{"formula": "Rb2GeClBr5", "sg": "I4mm, #107", "case": "(001) biaxial strain, ε = +2.4%", "xc": "DFT (PBEsol)", "atomic volume [Å³/atom]": 31.5}